First-principles data

Crystal & Space group & Case & Method & Remark & Result \\
\hline
MoCl5 adsorbed at the bare (10-10) facet of GaN & - & coverage 1.01 per nm², reacted: split into MoCl3 (on Ga and N) and 2 × Cl (on Ga), 2 Mo-Cl bonds opened & r²SCAN+rVV10 & not checked against measurements; other products may be lower & reactive adsorption energy from the gas (negative if exothermic) -5.01 eV \\
2H-aluminum nitride & - & vacancy–germanium complex (V_N–Ge_Al), overall spin moment 1 μB when the defect charge is -1, 0 μB when it is -2, metastable arrangement when it is -2 & DD-r²SCAN & one charge is never the lowest (negative U); a lower electronic state was found; such values missed their lab check & vertical photoionization energy (electron release from charge -2) 1.93 eV; vertical emission energy if radiative (hole capture at charge -2) 4.72 eV \\
β-Si3N4(0001) with 6.0 NH2 and 6.0 NH per nm², after adding 2.7 HCl per nm² & - & one impact of a neutral 25 eV Ar atom, normal impact, aimed 0.1 Å from the top Si atom, perpendicular distances of the path 1.66 Å to H 4.3 Å above the top and 1.73 Å to N 3.3 Å above the top, slab temperature 0 K, depth zero at the host's highest atom, positive into the slab, negative above & r²SCAN molecular dynamics & the total energy wasn't well conserved; one trajectory, not a mean & kinetic energy of the slab (at 1.2 fs) 0.00 eV; kinetic energy of the slab (at 7.1 fs) 0.00 eV; kinetic energy of the slab (at 13 fs) 0.01 eV; kinetic energy of the slab (at 18.9 fs) 0.14 eV; kinetic energy of the slab (at 25 fs) 0.85 eV; kinetic energy of the slab (at 31.2 fs) 2.16 eV \\
gaseous CCl2Br & - & name: bromodichloromethyl radical & binary-encounter-Bethe (BEB) theory on G0W0 levels//ωB97X-D3(BJ) & not checked against measurements & electron energy at the peak of the ionization cross section 68 eV \\
aqueous cleavage of the Al-O bond of [AlF2(H2O)3-OH2]⁺ by water & - & water ligand exchange in neat water with 3 additional explicit waters & ωB97M-V/SMD//B3LYP-D4 & this method missed its lab check; the change with temperature is unreliable; ωB97M-V's barriers on metals are below measured ones & Gibbs energy barrier at 80 °C (largest rise from the reactants or any minimum reached first) 38.1 kJ/mol; log10 of the Eyring rate per bond in s⁻¹ (80 °C, in pure water) 7.2 \\
molybdenum monocarbide (MoC) & P-6m2, no. 187 & Cr impurity, element-rich limits at μi = μi(pure element) or where a vacancy formation energy reaches zero, other compounds neglected & RPBE on r²SCAN geometries & the same calculation in r2SCAN missed its lab check & equilibrium activation energy of diffusion by Mo vacancies, from its most stable site (Mo-rich) 8.48 eV; equilibrium activation energy of diffusion by Mo vacancies, from its most stable site (C-rich) 8.11 eV \\
H loss from adsorbed HCOOH to give HCOO* and H* on Rh(211) after preadsorption of 1.7 C5H5 per nm² & - & in-plane cell area 1.78 nm² & rev-vdW-DF2 & not checked against measurements; the search may have missed a lower arrangement of the layer & reaction energy (each species adsorbed separately) -0.94 eV \\
IrCl3/IrSi(011) (b < a < c setting, Si-terminated) with 7.6 Si/nm² preadsorbed & - & in-plane cell area 1.57 nm² & rev-vdW-DF2 & an adsorbed state may be short-lived; it may split as it lands & shortest bond from adsorbate Ir to surface Si 2.25 Å; shortest bond from adsorbate Cl to surface Si 2.33 Å; longest Ir-Cl bond length within the adsorbate 2.39 Å \\
amorphous oxide of In and Ga in the atomic ratio 1:1 & - & O atom (bonded to 1 In and 2 Ga; 3.58 Å from the defect) at an O vacancy holding two H (charge +2; as one H on metal and a hydroxyl; the missing O was bonded to 3 In and 1 Ga; nearest metals In at 2.0 Å, In at 2.2 Å, Ga at 2.4 Å, In at 2.8 Å and In at 3.8 Å) & LAK on r²SCAN geometries & such values missed their lab check; a learned potential made the glass & quadrupole coupling C_Q of ¹⁷O 4.65 MHz \\
water attack on cluster-modeled GaAs (GaCl2(H2O)-AsH2) with Ga-As bond rupture in aqueous solution & - & 3 extra explicit H2O, pure water, hydrolysis reaction & ωB97M-V/C-PCM//B3LYP-D4 & this method missed its lab check; in ωB97M-V/SMD it lies below a neighboring minimum, so is no barrier from that side; includes the metal's uptake of water; the metal may hold too few waters & Gibbs energy of the second transition state relative to the separated reactants (Ga-As breaks, 25 °C) 27.6 kJ/mol \\
borosilicate glass with four B to 15 Si (modelled as Si30B8O72) & - & reaction B-O + H2 → B-H + H-O of one molecule with one B-O bond, at one 1.37 Å bond picked as typical, with the attacked B bonded to 3 O, and the leaving O to 1 B and 1 Si at an angle of 118° to the bond & r²SCAN on r²SCAN+rVV10 geometries & not checked against measurements; the glass is a bond-switching model & energy of the molecule beside the bond before it reacts (relative to the free gas and the empty glass) 0.64 eV \\
aqueous wet-etch step cleaving the Ta-N bond of TaO(OH)2-NHTaO(OH)2 with HO2⁻ as an intact O-O-bonded species, TaO(OH)2-NHTaO(OH)2 representing the oxidised surface of Ta nitride & - & pathway with the entering group first bound to the metal, at 1 M etchant with 3 more explicit waters & LC-ωPBE-D3(BJ)/SMD//B3LYP-D4 & this method missed its lab check; in ωB97M-V/SMD it lies below a neighboring minimum, so is no barrier from that side; includes the metal's uptake of water; the metal may hold too few waters; forms with a further bridge, which can be much lower, were left out & Gibbs energy of the third transition state relative to the separated reactants (H transfer, 25 °C) -200.0 kJ/mol \\
amorphous Nb2O5 & - & reaction Nb-O + H2S → Nb-SH + H-O of one molecule with one Nb-O bond, at one 2.01 Å bond picked as typical, with the attacked Nb bonded to 5 O, and the leaving O to 2 Nb at an angle of 141° to the bond & rev-vdW-DF2 on r²SCAN+rVV10 geometries & barely checked against measurements; a learned potential made the glass; other bonds change too; probably about 0.2 eV too low, to judge by coupled cluster on molecules; the search is unsure in glasses with a metal; includes the molecule's move from another atom, where it may react more easily; the attacked bond doesn't fully break & activation barrier (from the molecule's lowest state beside the bond) 1.03 eV \\
interstitial C near the SiO2 interfaces with the +c and −c polar faces of 4H-SiC (interface model 3) & - & 0.6 Å into the amorphous SiO2 from interface 2, the C face, (000-1), of 4H-SiC against SiO2, bonded to 1 C + 1 O at charge +2, bonded to 1 C + 1 H + 2 Si at charge -2 & HISS & one site in one model; shallow levels aren't counted; includes a wider rearrangement of the stack; the defect moves or rebonds away from this site & stable charge with the Fermi level at the VBM of 4H-SiC 2 e; stable charge with the Fermi level at the CBM of 4H-SiC -2 e \\
clean Pt(111) surface & - & C atom (in C2H6N; bonded to 3 H and N; one of 2 alike) of the adsorbed product of the step Hf(NMe2)4 → Hf(NMe2)3* + NMe2*, adsorbed at a surface density of 0.94 × 10¹⁴ per cm² & r²SCAN on r²SCAN+rVV10 geometries & the program warned about the relaxation's electronic state; the product may have lower forms & Bader charge of C (ground state) 0.34 e; Bader charge of C (with the core hole, counting its charge) -0.78 e; adsorbate's gain of Bader electrons with the core hole (which overstates the charge transfer) 0.62; range of the initial-state C 1s shifts over the like atoms (highest less lowest) 0.12 eV \\
the reaction SiHCl3* → SiCl3* + H* on Si-terminated Mo3Si(110) precovered with 14.8 F per nm² & - & 1.35 nm² cell & harmonic transition-state theory on RPBE//rev-vdW-DF2 & the layer has a lower arrangement that the search missed; the surface itself rearranges; counts from the reactant's rearranged layer; the top may be too high, as its layer is in a higher form than the reactant's; may include a further rebuilding of the surface; the barrier may be too low, as DFT didn't follow the whole path & log10 of the reaction probability per collision from the gas (300 °C, if the layer doesn't block it) -28.9 \\